First-principles data

We ran rev-vdW-DF2 on solid Al(acac)3 (molecular crystal, space group P21/c, 12 formula units per primitive cell) and found that its density is 1.360 g/cm³ and its lattice constant along the unique axis is 7.400 Å.
We ran GGA-PBEsol on randomly distributed substitutional Ge on Al sites in tetragonal CuAl$_2$ [I4/mcm] (defect-to-lattice-site ratio 6.2:100, corresponding to 9% of the aluminum positions) and found that its density is 4.80 g/cm³ and its volume change from the perfect crystal with as many sites (uncertain by 0.5 points or more) is 0.4 %.
When solid Pb(C$_4$H$_{10}$NS)$_2$ (C$_4$H$_{10}$NS has SMILES CN(C)CC[S-]) (crystalline molecular solid of P212121 symmetry, 4 formula units per primitive unit cell) is calculated with rev-vdW-DF2, the density is 2.170 g/cm³, the shortest lattice constant is 10.405 Å, the middle lattice constant is 10.668 Å, the longest lattice constant is 11.460 Å and the lowest optical phonon wavenumber at Γ is 22 cm-1.
We ran GGA-PBEsol on randomly distributed substitutional Pd on Ir sites in cubic Ir [Fm$\bar{3}$m] (2.9 defects per 100 lattice sites) and found that its density is 22.3 g/cm³ and its volume change from the perfect crystal with as many sites (uncertain by 0.5 points or more) is 0.1 %.
We ran GGA-PBEsol on randomly distributed substitutional In on Ta sites in cubic Ta [Im$\bar{3}$m] (3.0 defects per 100 lattice sites) and found that its density is 16.9 g/cm³ and its volume change from the perfect crystal with as many sites (uncertain by 0.5 points or more) is 0.6 %.
When randomly distributed substitutional Cl on Mo sites in cubic Mo [Im$\bar{3}$m] (12.0 defects per 100 lattice sites) is calculated with GGA-PBEsol (remark: many defects may have changed form on relaxing), the density is 9.60 g/cm³ and the volume change from the perfect crystal with as many sites (uncertain by 0.5 points or more) is 0.8 %.